DFT results

Within PBEsol ΔSCF on HSE06 geometries, a Zn atom (bonded to 4 O at 1.92 to 2.08 Å; 4.5 Å from the defect's centre; 1.4 Å into the amorphous SiO2 from the interface) at an O vacancy with added N (charge +5; 2.1 Å into the amorphous InGaZnO4 from the interface) in a stack of amorphous SiO2 on amorphous InGaZnO4 (remark: atoms' shifts narrowly missed their lab check; one small model of the interface; includes a wider rearrangement of the stack; an unsure alignment; atoms move off their sites; the passivant doesn't stay bonded at the defect; includes this model's interface dipole) is found to have a Zn 2p BE shift (reference: mean peak position inside the amorphous InGaZnO4, defect absent) of 1.64 eV, a ΔE_init(Zn 2p) relative to the mean binding energy inside defect-free a-InGaZnO4 of 1.46 eV and a core-hole screening part of the zinc 2p XPS peak shift from the mean position inside the defect-free amorphous InGaZnO4 layer of 0.18 eV.
CH on Si-terminated tetragonal WSi2(112) with 4.8 preadsorbed Cl atoms per nm² (slab area 1.24 × 10⁻¹⁴ cm² per cell) was studied in rev-vdW-DF2, where its Bader charge on the adsorbate (net) equals -1.68 e, its adsorbate-induced work function change equals -0.02 eV and its highest unscaled harmonic adsorbate frequency ω_max equals 3013 1/cm.
Within HSE06-D3(BJ)//r²SCAN+rVV10, the reaction Cu(acnac)2* → Cu vacancy + Cu(acnac)2(g) (acnac = 4-iminopent-2-en-2-olate) at a top Cu atom (originally bonded to 4 Cl) on CuCl2(001) slab (periodic surface cell, 1.67 nm² in area) (remark: not checked against measurements; a lower magnetic state may exist; a state is an ion pair, not a neutral adsorbed molecule; a state may be metastable; an electron also moves, which the equation doesn't show; its electronic state is in doubt) is found to have an energy required for desorption of the etch product of 1.27 eV.
the gas-phase ion-pair formation e⁻ + Mn(OH)(hfac) → Mn(OH)⁺ + hfac⁻ + e⁻ (hfac: hexafluoroacetylacetonato) was studied in ωB97M-V//ωB97X-D3(BJ) (remark: not checked against measurements), where its thermodynamic threshold (T = 0 K) equals 8.08 eV.
Within r²SCAN on HSE06 geometries, a S_{P}-Va_{In} pair in zinc-blende indium(III) phosphide (F-43m) (charge 0, spin 1, about Cs symmetry, nucleus: S with 3 In at 2.54 to 2.55 Å, part of the defect, 4.33 Å from the atom with the most spin) (remark: the ground state is unsure) is found to have a quadrupole coupling constant (QCC) eQV_zz/h for sulfur-33 of 15.2 MHz and a Voronoi spin population of the atom of 0.011 electrons.
Within LDA on r²SCAN+rVV10 geometries, an isolated slab with 6 metal-atom layers built from bulk antipolar Pbca ZrO2 in the (001) orientation (indexed on a 10.1 × 5.3 × 5.1 Å cell, bare, doped with 2 N for O and 1 O vacancy per 53 Å² cell, dopants in the outermost cation layer) (remark: not checked against measurements; includes a lasting rearrangement of the host) is found to have a solution energy with NH3 consumed and H2O released of 2.466 eV per N and a dopant-induced shift in the vacuum-level step ΔE_vac (dopant side minus far side) of 0.31 eV.
Within optB88-vdW//rev-vdW-DF2, AlH2(dmap) adsorbed on Al-terminated NiAl(100) (dmap: 1-dimethylamino-2-propoxide) (remark: the same calculation in rev-vdW-DF2 missed its lab check) is found to have an adsorption energy, with more negative values meaning stronger binding of -3.29 eV and a formation energy relative to Al(s), CH4(g), H2O(g), NH3(g) and H2(g) of 0.17 eV.
Within DFT-r2SCAN, Si-substituted AlN (P63mc, Al-site dopant fraction 2.78%, dopant concentration 1.3×10²¹ cm⁻³) (neutral dopant superlattice, lattice fixed at the undoped r2SCAN value, Cs site, without SOC) (remark: not checked against measurements; another form is close in energy, and other methods may prefer it) is found to have a host-core-aligned shift of the valence band maximum (VBM) with doping of -0.026 eV, an unfolded weight at the valence band edge Ev of 98 %, an atom-projected weight of Si at the valence band edge EV of 0.2 % and an exchange splitting of the valence band maximum (minority minus majority spin) of 0.010 eV.
Within ωB97M-V/SMD//B3LYP-D4, Si-Si bond cleavage in Si(NH2)3-SiH3 by OH⁻ in aqueous solution (Si-rich SiN_x cluster model) (3 extra explicit H2O, [etchant] = 1 M, associative pathway) (remark: this method missed its lab check) is found to have a free energy of the pre-reaction complex with respect to the isolated reactants at 25 °C of 32.5 kJ mol⁻¹, a G(TS1) − G(separated reactants) for Si–O formation at 25 °C of 57.8 kJ mol⁻¹, a Gibbs free energy of the first intermediate (adduct) relative to the separated reactants at 25 °C of 23.4 kJ mol⁻¹, a ΔG‡ of TS2 (Si–Si scission, 25 °C) measured from the separated reactants of 29.5 kJ mol⁻¹, a Gibbs free energy change at 25 °C from the separated reactants to the second intermediate, with the bond broken and a new group bonded to the central atom of -20.2 kJ mol⁻¹ and a TS3 free energy referenced to the free reactants (H transfer, 25 °C) of -8.8 kJ mol⁻¹.
A neutral Bi atom on P's site in clean InP(110) (1.47 nm² cell) was studied in r²SCAN+rVV10, where its Bader charge of the Bi atom in the top atomic layer equals -0.27 e, its Bader charge of Bi in the second atomic layer equals -0.50 e, its QTAIM charge of the Bi atom in the third atomic layer equals -0.55 e, its bismuth Bader charge, fourth atomic layer equals -0.52 e and its Bader charge of the Bi atom in the sixth atomic layer equals -0.53 e.
A Be_{Si} center in 4H-silicon carbide (4H polytype, charge 0, spin 1, on the hexagonal site of Si, about Cs symmetry, nucleus: Si with 4 C at 1.87 to 1.90 Å, 1.87 Å from the atom with the most spin, mean of 2 alike, the higher in isotropic coupling's size of 2 such) was studied in r²SCAN on HSE06 geometries, where its Voronoi spin population of the atom equals 0.004 electrons.
An O atom (bonded to 1 In and 3 Zn; 3.48 Å from the defect) at interstitial H (charge +1; as a hydroxyl; nearest metals Zn at 2.4 Å, In at 2.5 Å, Zn at 2.5 Å, In at 2.6 Å and Zn at 3.0 Å) in amorphous In-Zn-O with In:Zn = 1:3 was studied in LAK on r²SCAN geometries (remark: such values missed their lab check; a learned potential made the glass), where its C_Q(¹⁷O) equals -1.52 MHz.
A F_{O}-Sc_{Hf} pair in monoclinic hafnium dioxide (charge -1, spin 1/2, on the O site with 3 Hf at a mean 2.08 Å, about C1 symmetry, nucleus: Sc with 6 O at 2.05 to 2.31 Å and 1 F at 2.19 Å, part of the defect, 4.21 Å from the atom with the most spin) was studied in DD-PBE0 on HSE06 geometries (remark: transition-metal guests' couplings missed their lab check), where its Fermi contact hyperfine coupling of ⁴⁵Sc equals -0.17 MHz and its anisotropic hyperfine constant b of ⁴⁵Sc (A∥ = a + 2b) equals -0.09 MHz.
the gas-phase dissociative electron attachment e⁻ + PCl2(hmds) → PCl(hmds)⁻ + Cl (hmds: bis(trimethylsilyl)amido) was studied in r²SCAN-D4//ωB97X-D3(BJ) (remark: not checked against measurements), where its thermodynamic threshold (T = 0 K) equals 2.10 eV.
Within HSE06-D3(BJ)//r²SCAN+rVV10, the etch step Cl2(g) → Cl (on a further Si) + Cl (on a further Si), with the surface's Si-Si and Si-Si parted, and Si-F formed (the first reaction of Cl2 near the Si-Si back bond of (*Si)SiF3; once the site has reacted with 2 F2) on (111) surface of silicon with every outermost atom terminated by a single fluorine atom (simulation box with 1.15 nm² in-plane area) (remark: r2SCAN+rVV10 missed its lab check on barriers; a ligand bridges two atoms, which the equation doesn't show; an adsorbed atom starts beneath the surface; another bond may react more easily) is found to have an Ea,rev of 1.68 eV.
the Ruddlesden-Popper phase Ba4Hf3O10 (I4/mmm phase under 0% (001) epitaxial strain, Ruddlesden-Popper aristotype axes chosen so that a ≤ b) was studied in DFT-PBEsol (remark: the same calculation in r2SCAN+rVV10 missed its lab check; its symmetry isn't settled; r2SCAN+rVV10 missed a lab check of how strain shifts anatase's soft mode), where its ω_soft (E ∥ a) equals 99 1/cm, its soft-mode frequency along the b axis equals 99 1/cm, its ω_soft (E ∥ c) equals 114 1/cm, its a-axis soft-mode contribution normalized to the a-axis ionic dielectric constant equals 0.49, its soft-mode fraction of the ionic dielectric constant along b equals 0.49 and its soft-mode dielectric strength normalised to the sum over all polar phonons (E ∥ c) equals 0.15.